First-principles data

| Formula | Symmetry | Case | Theory | Remark | Result |
|---|---|---|---|---|---|
| In-Ga-O in the amorphous phase (In:Ga at. ratio 2:1) | - | Ga atom (bonded to 4 O; 3.90 Å from the defect) at interstitial H (charge -1; as H on metal; nearest metals In at 1.8 Å, In at 2.0 Å, In at 2.1 Å, Ga at 3.2 Å and In at 3.5 Å) | HSE06 on r2SCAN geometries | such values missed their lab check; a learned potential made the glass; usually not the lowest form at this charge | ⁷¹Ga NMR quadrupolar coupling parameter C_Q 20.3 MHz |
| α-quartz SiO₂(0001) with 9.7 Q2 silanols (OH groups) per nm² | - | etch step (*O)2SiF2 + HF(g) + NH3(g) → (*O)SiF3 + *OH + NH3(g) (HF breaking the Si-O back bond, with NH3 as the proton's relay), cell area 1.44 nm² | rev-vdW-DF2//r2SCAN+rVV10 | r2SCAN+rVV10 missed its lab check on barriers; a barrierless path may exist; a higher saddle may lie on the way; the saddle covers only a later part of the step | reaction barrier with respect to the adsorbed reactant 1.17 eV; transition-state energy relative to the separated reactants -0.35 eV |
| the aqueous cleavage of the Si-N bond of SiF2-NH in the ring SiF2NH(SiH2NH) (a cluster model of silicon nitride) by F⁻ | - | 3 further explicit waters, etchant at 1 mol/L, associative path | ωB97M-V/C-PCM//B3LYP-D4 | this method missed its lab check | Gibbs free energy of the product complex relative to the separated reactants at 25 °C -122.1 kJ mol⁻¹ |
| AlRu | Pm3̄m, No. 221 | pair of Ti atoms, each substituting for Al,, CsCl structure type, 108-site cell, separated by 5.20 Å (5.17 Å between the unrelaxed lattice sites), 1 common host neighbour(s) | r²SCAN | - | V_rel(pair) − ΣV_rel(isolated defects) 0.0 Å3; max. displacement of a matrix atom 0.02 Å; Ti Bader charge 1.46 e; nearest Ti–Ru separation 2.59 Å; off-centre shift of titanium relative to its lattice site 0.02 Å |
| reaction MoO2(acac)2* + H* → MoO2(acac)* + Hacac* on Mo(110) precovered with 4.6 H per nm² | - | 1.75 nm² cell, Hacac: acetylacetone (enol), acac: acetylacetonate | harmonic transition-state theory on rev-vdW-DF2 | this method missed its lab check on clean surfaces' barriers; an adsorbed state may be short-lived; the barrier may be too high, as the path starts above the reactants' lowest state; the barrier may be too low, as DFT didn't follow the whole path; a lower path may have been missed; only an estimate, as no saddle converged; may be too fast, as any rise to the separated fragments isn't counted | base-10 logarithm of the per-site forward rate constant in s⁻¹ at 200 °C and unit coverages -8.0; base-10 logarithm of the per-site forward rate constant in s⁻¹ at 300 °C and unit coverages -4.1; base-10 logarithm of the per-site forward rate constant in s⁻¹ at 400 °C and unit coverages -1.4 |
| Si(111), with one OH on each top Si atom | - | etch step (*Si)3Si(OH) + HF(g) + H2O(g) → (*Si)2SiF(OH) + *SiH + H2O(g) (HF breaking the Si-Si back bond, with H2O as the proton's relay), 1.15 nm² cell | r2SCAN+rVV10 | - | zero-point energy correction to the barrier relative to the adsorbed reactant -0.10 eV; zero-point correction to the barrier measured from the separated reactants 0.08 eV; E_coads(with ZPE) − E_coads(without ZPE) for both molecules before reaction 0.18 eV; zero-point energy correction to the reaction energy from separated reactants to separated products 0.05 eV |
| Mg substituting for one Si atom at a depth of 5.1 Å in Si/Ti-terminated Ti₅Si₃(0001) | - | - | r2SCAN+rVV10 on rescaled rev-vdW-DF2 geometries | the same calculation in rev-vdW-DF2 missed its lab check on pure metals; the slab may have a lower magnetic state; run without spin, though it may be magnetic | energy to replace one silicon atom with magnesium using the elemental solids as reservoirs 3.55 eV |
| MoO₂Br₂* + H* → MoO₂Br* + HBr* on Si-terminated Mo₅Si₃(110) | - | - | harmonic transition-state theory on optB88-vdW//rev-vdW-DF2 | the same calculation in rev-vdW-DF2 missed its lab check on barriers; a much lower path may exist | base-10 logarithm of the per-site forward rate constant in s⁻¹ at 200 °C and unit coverages -6.2; base-10 logarithm of the per-site forward rate constant in s⁻¹ at 300 °C and unit coverages -2.5; base-10 logarithm of the per-site forward rate constant in s⁻¹ at 400 °C and unit coverages 0.1; log10 of the backward rate constant in site⁻¹ s⁻¹ at 300 °C and unit coverages 6.1 |